First-principles data

Compound; Symmetry; System; Functional; Strain along the plane normal under 21% shear [%]; Strain along the plane normal under 24.5% shear [%]; Strain along the plane normal under 28% shear [%]
hexagonal zinc monoxide; P63mc; wurtzite structure, in shear on (10-10) along [0001], other stresses relaxed; r2SCAN meta-GGA; -2.9; -3.9; -5.1
TaN; P-6m2; WC-type structure, in shear on (11-22) along [11-2-3], other stresses relaxed; r2SCAN meta-GGA; 5.1; 7.2; 10.3